Computed values

[r²SCAN] amorphous InGaZnO4, O atom (neighbours Ga at 1.85 Å (which has 4 O), Zn at 2.10 Å (4 O), Zn at 2.14 Å (5 O), In at 2.22 Å (4 O); 2.32 Å from the defect) at an O vacancy (charge 0; the missing O was bonded to 2 In, 1 Ga and 1 Zn; nearest metals In at 2.0 Å, In at 2.1 Å, Ga at 2.4 Å, Zn at 2.4 Å and In at 3.2 Å) (remark: not checked against measurements; a learned potential made the glass; with the core hole its sign may differ): ΔEB(O 1s, initial state) with respect to the pristine-film O average = 0.40 eV, initial-state O 1s core-level shift (CLS) from the same atom's binding energy in the pristine structure = 0.58 eV
[rev-vdW-DF2] SiMeCl3 adsorbed on bare NiSi(010), in the setting Pnma, whose b is the shortest axis, coverage 0.89 × 10¹⁴ cm⁻², molecular state (remark: may include a relaxation of the slab itself; the thin slab distorts; the surface is metastable, as it has a lower form; at best metastable, as a reacted form is lower in r2SCAN+rVV10): shortest interfacial Cl-Ni bond, adsorbate Cl to substrate Ni = 2.36 Å